Computed values

The etch step CF4(g) → CF3 (on 1 Ge) + F (on 1 Ge) (CF4 breaking its C-F bond) on p(2×2) asymmetric-dimer reconstruction of bare Ge(100) (simulation cell with a 1.28 nm² cross-section parallel to the surface) was studied in r2SCAN+rVV10 (remark: not checked against measurements), where its barrier height measured from the adsorbed state equals 1.59 eV, its energy of the transition state relative to the isolated reactants equals 1.37 eV, its E$_a$,rev equals 2.82 eV and its overall activation barrier (maximum energy increase from any state to a subsequent one) equals 1.59 eV.
Within optB88-vdW//rev-vdW-DF2, the reaction Ti(NH2)CpCl* → Ti(NH2)(Cp)* + Cl* on N/Ti-terminated TiN(100) (remark: the same calculation in rev-vdW-DF2 missed its lab check) is found to have an energy barrier for the surface reaction from the adsorbed initial state of 0.80 eV.
the reaction MoOBr3* → MoOBr2* + Br* on Si-terminated hexagonal MoSi2(10-11) was studied in harmonic transition-state theory on RPBE//rev-vdW-DF2 (remark: the surface itself rearranges; no saddle, as the path falls straight to the products), where its 200 °C forward rate constant, log10(k/s⁻¹) equals 13.0, its 300 °C forward rate constant, log10(k/s⁻¹) equals 13.1, its 400 °C forward rate constant, log10(k/s⁻¹) equals 13.1 and its log10 of the backward rate constant in site⁻¹ s⁻¹ at 300 °C and unit coverages equals 5.4.
The C$_{Si}$-V$_{Si}$ associate in Si (silicon) (ground-state structure at each charge state q) was studied in HSE (remark: the spin is unsure), where its change in defect formation energy at -1.5% volumetric strain under hydrostatic deformation, charge state 0 equals -288 meV, its change in defect formation energy at +1.5% volumetric strain under hydrostatic deformation, charge state 0 equals 257 meV, its formation energy shift for q = 0 under -2% in-plane biaxial strain on (001), energetically preferred orientation equals -764 meV, its formation energy shift for q = 0 under +2% in-plane biaxial strain on (001), energetically preferred orientation equals 285 meV, its ΔE$_{form}$ (-1% strain, uniaxial stress ∥ [110], q = 0, most stable orientation) equals -294 meV and its ΔE$_{form}$ (+1% strain, uniaxial stress ∥ [110], q = 0, most stable orientation) equals 15 meV.
hexagonal TaN (tantalum nitride) (P-6m2) (WC prototype, tensile loading in the [2-1-10] direction at fixed hydrostatic pressure P = 4 GPa, other stresses relaxed, stress and strain referenced to equilibrium at P) was studied in r²SCAN, where its ΔH at tensile strain ε = 1% equals 2.0 meV atom⁻¹, its ΔH at tensile strain ε = 2.5% equals 12.1 meV atom⁻¹, its ΔH at tensile strain ε = 5% equals 46.4 meV atom⁻¹, its ΔH at tensile strain ε = 7.5% equals 99.7 meV atom⁻¹, its ΔH at tensile strain ε = 10% equals 168.2 meV atom⁻¹ and its ΔH at tensile strain ε = 12.5% equals 249.0 meV atom⁻¹.
a ferroelectric Pca2_1 Hf$_{0.5}$Zr$_{0.5}$O$_2$(001) film sandwiched between Ti-terminated TiN(111) electrodes under short-circuit conditions (8 cation planes across the film, ordered alloy, misfit taken up by straining the rock-salt TiN, abrupt single-domain approximation, P measured from cubic fluorite, 1/2 N inserted per terminal cation at the top interface, upward polarization) was studied in TASK on r2SCAN+rVV10 geometries (remark: not checked against measurements; a band edge is near the Fermi level in r2SCAN+rVV10, so carriers may spill into the film; the reference film became distorted at an interface), where its change in conduction band offset at the top electrode relative to the stoichiometric interface equals -0.36 eV.
An ordered monolayer of the aminosilane C15H35NSi (O-H* + R-SiMe2(NMe2) → O-SiMe2R* + HNMe2, R = undecyl) on α-quartz SiO2(0001) with 9.7 geminal silanols per nm² (1.95 molecules per nm², 2 per cell) was studied in rev-vdW-DF2, where its count of tail torsion angles in the gauche state equals 0 per cell, its mean number of surface anchoring bonds equals 1 per molecule and its mean d(Si_mol–O_surf) equals 1.71 Å.
Within r²SCAN, Cr$_{B}$ in zincblende boron phosphide (F-43m) (remark: this charge state isn't settled) is found to have a net atomic charge of Cr from Bader analysis, defect charge state -1 of 0.69 e.
a 4-monolayer-thick MoS$_2$ film with AbA BcB CaC BcB stacking order (site letters run upward through the stack, cations lowercase and anions uppercase) was studied in r2SCAN+rVV10 (remark: not checked against measurements), where its per-interface interlayer cohesive energy equals 22.05 meV/Å².
Within transition-state theory on optB88-vdW//r2SCAN+rVV10, HfCl4 adsorbed on a full inhibitor layer of butylphosphonic acid (bound by BuPO3H2 + OH* → PC4H10O3* + H2O; 5.4 per nm²), less one molecule per cell, on amorphous Al$_2$O$_3$ with 7.2 OH per 100 Å² of surface (cell footprint 1.11 nm²) (remark: not checked against measurements; it binds more strongly between the inhibitors; one patch of a glass that a learned potential made; rates may be too high at low temperature; the reference layer relaxed to a lower form; the slab has a lower form; with estimated vibrations) is found to have an Arrhenius activation energy for molecular desorption (250 °C) of 0.93 eV, a log10 of the molecular desorption rate constant in s⁻¹ at 150 °C of 6.5, a log10 of the molecular desorption rate constant in s⁻¹ at 250 °C of 8.6 and a log10 of the molecular desorption rate constant in s⁻¹ at 350 °C of 10.0.
Within r2SCAN+rVV10, a surface Ru atom (bonded to 6 Al and 4 Ru, and to Cl and Mo of the adsorbate; 0.2 Å above the adsorbate-free surface's top heavy atom) beside reacted MoOCl4 (split into Cl3MoO (on Al and Ru) and Cl (on Al and Ru)) on clean RuAl(110) slab (coverage 1.00 × 10¹⁴ cm⁻²) (remark: other products may be lower) is found to have a d$_{min}$(Ru–Al) of 2.56 Å, a d$_{max}$(Ru–Al) of 2.69 Å, a shortest Ru-Ru bond distance of 2.97 Å, a max. Ru-Ru bond distance of 3.09 Å, a bond length between surface Ru and adsorbate Cl of 2.40 Å and a bond length between surface Ru and adsorbate Mo of 2.90 Å.
Nb$_{Si}$ in beta-silicon nitride (P6$_3$/m) (total magnetic moment 0 μB for q = +1 and 1 μB for q = 0) was studied in HISS (remark: such values missed their lab check), where its vertical emission energy for radiative capture of an electron by the defect in charge state +1 equals 2.98 eV, its vertical electron photoionization energy of the defect in charge state 0 equals 4.53 eV, its vertical optical emission energy, defect to valence band, charge 0 before capture equals 2.10 eV and its E$_{opt}$ (vertical), hole photoionization to the valence band from charge +1 equals 3.64 eV.